crystal	system	theory	remark	initial-state Ga 1s core-level shift (CLS) from the mean Ga binding energy in the defect-free film [eV]	Ga 1s binding energy shift in the initial-state approximation, relative to the same atom without the defect [eV]
InGaZnO4 in the amorphous state	Ga atom (bonded to 5 O; 3.53 Å from the defect) at interstitial H (charge -1; as H on metal; nearest metals Zn at 1.6 Å, In at 2.1 Å, Zn at 2.8 Å, In at 3.0 Å and Ga at 3.3 Å)	r2SCAN meta-GGA	not checked against measurements; a learned potential made the glass; usually not the lowest form at this charge; without the cell's charged background, about 0.2 eV higher per unit of positive charge; with the core hole its sign may differ	-0.27	0.04